Compound, Symmetry, Case, Method, Remark, Result
K3ScH4F2, "P-1, #2", -, DFT-LDA, doubtful: it includes the strain energy of another functional's geometry, formation energy -1.52 eV atom⁻¹
TaMoS4, "P-6m2, #187", "Cl_S (next to 3 Mo), 1 in 16", optB88-vdW, -, substitution energy E_sub 0.66 eV
cubic zirconium nitride, -, "Ce_Zr, 1 in 16", HSE06 hybrid DFT, -, electronic DOS in a window of about ±0.4 eV centered on the Fermi energy 0.296 states/eV per atom
MgSnP, "P4/nmm, #129", "(100)-oriented surface, 8.8 Å film", DFT (PBEsol), -, calculated band gap 0.00 eV
Zr2CoGa3, -, "(10-10) film, about 9 Å thick (on the ordered crystal's own axes), with Si for the outermost Ga", r2SCAN meta-GGA, -, work function 3.56 eV
TiNi2Al5, "I4/mmm, #139", "C_i[0], 32-atom cell", DFT (PBEsol), -, electronic DOS in a window of about ±0.4 eV centered on the Fermi energy 0.322 states/eV per atom
LaAlSe3, "C2/m, #12", "As_Se (next to 2 Al), 1 in 18", r2SCAN meta-GGA, -, calculated maximum gap around the Fermi energy 0.634 eV; calculated ε(lowest unoccupied) − ε(highest occupied) 0.517 eV
Hg5S2Se2Te, "I-4m2, #119", -, r2SCAN meta-GGA, -, lattice parameter a 4.386 angstrom; unit-cell parameter c 30.48 angstrom; calculated density 7.661 g cm⁻³; mean nearest-neighbor separation 2.651 angstrom; shortest interatomic distance d_min 2.592 angstrom
Ta8Co15IrAl8, "F-43m, #216", -, HSEsol, -, electronic DOS in a window of about ±0.4 eV centered on the Fermi energy 0.151 states/eV per atom; spin polarization around the Fermi energy 86.08 %; max. atomic spin moment ms 1.436 μ_B
CaSn4Se6, "Cmm2, #35", "(100)-oriented surface, 8.7 Å film", r2SCAN meta-GGA, doubtful: it includes the strain energy of another functional's geometry, surface energy per unit area 0.25 J m⁻²
CaMn2As2, "P-3m1, #164", "Se_As, 1 in 12", r2SCAN meta-GGA, doubtful, max. atomic spin moment ms 4.232 μ_B
H4MnSOCl2, "C2, #5", -, r²SCAN+D3(BJ), doubtful: the cell and its end members may not have kept one structure, mixing energy relative to H4MnO2Cl2 and H4MnS2Cl2 in the C2/m structure 17.14 meV atom⁻¹
Rb2CuBr3, "Pnma, #62", "S_Br (site 1 of 3), 1 in 24", r2SCAN meta-GGA, -, lattice parameter a 13.13 angstrom; b 4.432 angstrom; unit-cell parameter c 13.65 angstrom; ⟨dNN⟩ at the dopant site 2.091 angstrom; relative change in volume per atom 0.517 %
Cd7HgS2Se6, "P3m1, #156", "V_Cd[0] (site 2 of 3), 32-atom cell", r²SCAN+D3(BJ), "doubtful: the moment doesn't fit the electron count, so bands are partly filled on this k-mesh", net spin magnetic moment per cell 0.715 μ_B; max. atomic spin moment ms 0.122 μ_B
1T-zirconium ditelluride, "P-3m1, #164", "Ba_Zr, 1 in 9", r²SCAN+rVV10, -, substitution energy E_sub 1.29 eV
Ti3NbMn4, "Pmmm, #47", "Cd_Mn (next to 4 Nb and 4 Ti), 6.25% Cd", DFT (PBEsol), -, lattice parameter a 2.986 angstrom; b 4.274 angstrom; unit-cell parameter c 8.350 angstrom; average bond length at the dopant site (8 nearest neighbors) 2.722 angstrom; relative change in volume per atom 2.487 %
TiVS3, "P21/m, #11", "(010)-oriented surface, 9.7 Å film", HSE06 hybrid DFT, -, work function 5.03 eV
Co4SnSb12, "Im-3, #204", "Zn_Co, 1 in 8", DFT (PBEsol), -, electronic DOS in a window of about ±0.4 eV centered on the Fermi energy 0.429 states/eV per atom
Ta4IrRuAl6, "P-3m1, #164", -, MACE-MPA-0 (machine-learned potential), -, transverse sound velocity vt of the polycrystalline aggregate 2.862 km s⁻¹; θD from the mean sound velocity 381.3 K
V3Mo, Cmcm, "(001) surface, 8.6 Å film", r2SCAN meta-GGA, -, work function 4.78 eV
BaIr8P4, "I4/m, #87", "(110)-oriented surface, 14.6 Å film", HSEsol, doubtful: it includes the strain energy of another functional's geometry, surface energy per unit area 2.21 J m⁻²
InAlPSb, P3m1, "(11-20) surface, 8.5 Å film", HSE06 hybrid DFT, -, "calculated direct gap Eg,dir 1.865 eV"
Hg2PoTe, P4/mmm, "As substituting for Po, 1 in 8", optB88-vdW, -, electronic DOS in a window of about ±0.4 eV centered on the Fermi energy 0.583 states/eV per atom
pentaniobium trisilicide, "Fmmm, #69", -, HSE03, -, electronic DOS in a window of about ±0.4 eV centered on the Fermi energy 0.342 states/eV per atom